Q: What does DFT (r2SCAN) give for boron trapped by the niobium vacancy in Nb₄N₃ (I4/mmm) (lowest-energy Nb site, B coordinated by 5 Nb)?
A: The lowest of the three local vibrational mode energies of B (host atoms fixed) is 59 meV, the B vibrational energy ħω (middle of three modes, frozen host lattice) is 81 meV and the ħω_max of the three B modes (fixed host) is 81 meV.

Q: What does HSE06 on r2SCAN geometries give for an O atom (bonded to 2 Ga and 1 Zn; 3.44 Å from the defect) at interstitial H (charge -1; as a hydroxyl; nearest metals Zn at 2.2 Å, Zn at 2.5 Å, Ga at 2.7 Å, Ga at 2.8 Å and Ga at 3.0 Å) in amorphous oxide of Ga and Zn in the atomic ratio 1:1 (remark: such values missed their lab check; a learned potential made the glass; metals trap two of the electrons; the sign means little, as η is near 1)?
A: The NQCC C_Q for ¹⁷O is -4.40 MHz.

Task: estimate the HSE06-D3(BJ)//r2SCAN+rVV10 result for the etch step (*O)SiF3 + ClF3(g) → *OClF2 + SiF4(g) (ClF3 breaking the last Si-O back bond; once the site has reacted with 2 HF) on α-cristobalite SiO₂(101) surface with a coverage of 4.9 F/nm² (1.63 nm² supercell).
Answer: computed thin-slab bandgap (before the etch step, surface states included) 8.10 eV, E_HOMO − E_vac of the slab before reaction -10.12 eV and position of the slab's lowest empty level prior to reaction, with the vacuum level set to zero -2.02 eV

Task: estimate the RPBE//rev-vdW-DF2 result for HCOOH* → CHOH* + O* on Mo(321) precovered with 3.0 (CH₃)₃CN/nm² (1.67 nm² surface supercell) (remark: not checked against measurements; the layer rearranges into a lower form than its reference; the layer has a lower arrangement that the search missed; the search may have missed a lower arrangement of the layer).
Answer: ΔE of reaction with adsorbates at infinite separation -1.21 eV

Q: What does DFT (r2SCAN) give for Mg on Ga's site next to interstitial H in zinc-blende GaP (F-43m) (charge 0)?
A: The Q_P (Bader, single atom at r = 2.3 Å from the defect centre) is -0.06 e, the Q_P (Bader, single atom at r = 2.5 Å from the defect centre) is -1.08 e, the mean Bader charge on 2 P atoms at 2.8 Å from the defect centre is -1.10 e, the mean Bader charge on 2 Ga atoms at 3.6 Å from the defect centre is 0.79 e, the Q_Ga (Bader, single atom at r = 3.7 Å from the defect centre) is 0.80 e and the mean Bader charge on 2 Ga atoms at 3.8 Å from the defect centre is 0.80 e.

Q: What does HSE06 on r2SCAN geometries give for a Ga atom (bonded to 4 O at 1.87 to 1.99 Å) in amorphous oxide of In and Ga in the atomic ratio 1:5 (melt-quench model no. 3, without defects) (remark: such values missed their lab check; a learned potential made the glass)?
A: The ⁷¹Ga NMR quadrupolar coupling parameter C_Q is 30.7 MHz.

Task: estimate the DFT (r2SCAN) result for a titanium atom occupying a silicon lattice site adjacent to a magnesium atom occupying a silicon lattice site in 4H-carborundum (P6₃mc) (most favourable atomic arrangement for each defect charge) (remark: not checked against measurements).
Answer: lowest diagonal component of the elastic dipole tensor in its principal axes, for charge state -1 and a Fermi level at the valence band edge (positive if it swells the crystal) 12.9 eV, intermediate principal value of the elastic dipole tensor (positive = expansive) for charge state -1, Fermi level at the VBM 19.8 eV and largest principal value of the elastic dipole tensor in charge state -1 with the Fermi level at the VBM (positive for lattice expansion) 21.9 eV

Q: What does LAK on r2SCAN geometries give for an O atom (bonded to 2 In and 2 Zn; 2.78 Å from the defect) at an O vacancy holding one H (charge -1; as H on metal; the missing O was bonded to 1 In, 1 Ga and 2 Zn; nearest metals Zn at 1.6 Å, Ga at 1.7 Å, Zn at 2.0 Å, In at 2.6 Å and Zn at 3.2 Å) in amorphous mixed oxide of indium, gallium and zinc in the atomic proportions 4:2:3 (remark: such values missed their lab check; a learned potential made the glass; it may ionize in a larger cell; metals trap two of the electrons, and in HSE06 such forms are almost never as stable as charge +1)?
A: The NQCC C_Q for ¹⁷O is -3.18 MHz.

Task: estimate the HISS result for zinc on the gallium site adjacent to gallium on the zinc site in indium gallium zinc oxide (P2/m) (ordered cation arrangement, net magnetization 1 μB (q = +1), 0 μB (q = 0), local-minimum rather than ground-state structure for q = +1) (remark: such values missed their lab check).
Answer: effective vibrational quantum ħΩ at charge +1 along the generalized coordinate Q between charge states +1 and 0 26 meV, Franck–Condon shift dFC in charge state 0, from the geometry of charge state +1 1.39 eV, Huang–Rhys S of the final charge state 0 after a vertical transition at the geometry of charge state +1 41, effective vibrational quantum ħΩ at charge 0 along the generalized coordinate Q between charge states +1 and 0 30 meV and emission bandwidth at 0 K for electron capture by a center of charge +1 0.53 eV

Q: What does rev-vdW-DF2//r2SCAN+rVV10 give for the etch step (*Cl)(*SbH)GaCl2 → the surface without it + GaCl3(g) (GaCl3 leaving; once the site has reacted with 3 HCl) on clean GaSb(110) (surface unit cell of 1.58 nm²) (remark: not checked against measurements; no saddle was found)?
A: The Ea is 1.25 eV.

Q: What does r2SCAN molecular dynamics give for the P recoil in indium monophosphide (F-43m) (PKA coordinated by 4 In, 144-atom supercell, 0 K, recoil about 3° off [110] and 33° from the direction to a bonded neighbor, impact parameter 0.2 Å with the P atom 4.2 Å ahead, single trajectory, PKA energy 17.2 eV)?
A: The elapsed time t at peak PE is 189.2 fs, the displacement of the primary knock-on atom from its lattice site at maximum potential energy is 6.69 angstrom, the minimum In–In distance reached in the cell is 2.69 angstrom, the In–P distance of closest approach in the simulation cell is 1.81 angstrom and the minimum P–P distance reached in the cell is 1.89 angstrom.

Q: What does r2SCAN+rVV10 give for a surface Ti atom (bonded to 5 N, and to Si of the adsorbate; 0.1 Å below the adsorbate-free surface's top heavy atom; one of 2 alike) beside the adsorbed product of the step Si2Cl6 → SiCl3* + SiCl3* (SiCl3 = trichlorosilyl) on clean TiN(100) (adsorption density 0.86 nm⁻²) (remark: the product may have lower forms)?
A: The shortest Ti–N bond length is 2.09 angstrom, the longest Ti-N bond distance is 2.16 angstrom and the d(Ti–Si_ads) is 2.61 angstrom.